Crystal, Symmetry, System, Theory, Remark, Calculated energy band gap [eV]
Pb₇SnSe₈, Fm3̄m, at the lattice parameters of Pb₇SnS₈, r²SCAN0, -, 0.57
RbReCl₆, R3̄, -, r²SCAN, -, 0.00
CsAgH2I4, I422, on the lattice of CsKH2I4, r²SCAN, -, 1.35
Ba₂GeSiN₄, I4̄, -, HSE06, -, 3.57
Si₆GeCSn₄, C2, -, HSE12, doubtful, 0.34
NiSi₂, Fm3̄m, +2.25% shear deformation between [110] and [001], HISS, -, 0.00
NaNbF₆, Fm3̄m, at the lattice parameters of InNbF₆, RS-DDH, -, 12.01
ZnIn3AsTe4, P1, -, r²SCAN+D4, -, 1.14
Ca₉Te₂Se, C2/m, -, HSE06, -, 0.00
VCo₃S₄, P4̄3m, -, PBEsol+DMFT, -, 0.00
MgZnGeSe₂S₂, C2, -, MN12-L, -, 2.21
GaAl₃N₃P, Amm2, uniaxially strained by -1% along [010], r²SCANh, -, 0.52
Mg2Zn2SeTe3, P-4m2, -, HLE16, -, 2.56
ScNaSSe, R3m, -, optB88-vdW, -, 1.54
Ra2YMoO6, Fm-3m, +1.5% biaxial strain in the (001) plane, LDA, -, 0.00
LaFe₂SiP, I4mm, -, vdW-DF-cx, -, 0.00
ScGaAl₂N₄, R3m, "(0001) in-plane biaxial strain of +2.25%, no out-of-plane cell relaxation", r²SCAN, -, 2.90
In₃NPSb, Cm, -, HSE06, -, 0.00
MgMnNi₄Au₂N₂, I4/mmm, -, GGA-PBEsol, not the ground state, 0.00
RuWO5, Amm2, -, HISS+SOC, -, 0.00
InBr₂I, C2/m, -, HISS, -, 2.39
MgNb₂Si₂, P4/mbm, -, HISS+SOC, -, 0.00
Ti₂InB₆, R3̄m, -, HSE06, -, 0.00
Cs2ZnGeTe4, I-42m, -, r²SCAN, -, 1.00
BaPtWO₆, P312, -, DD-r²SCANH, -, 3.93
BaSi₆N₈O, Imm2, -, SCAN+rVV10, -, 4.75
TaRh2B4, Immm, -, HSE06, -, 0.00
WTa₂Al, P4₂/mmc, -, GGA-PBEsol, -, 0.00
LuZr₂N₃, P3̄m1, -, vdW-DF-cx+U+SOC, -, 0.00
Al₈P₇As, F4̄3m, at the lattice parameters of Ga₈P₇As, r²SCAN+D4, -, 1.71
CoAl₇, P2/m, at the lattice parameters of AgAl₇, HSE06, -, 0.00
Hf₃Rh₆Zn₂Ga, Immm, -, HSE12, -, 0.00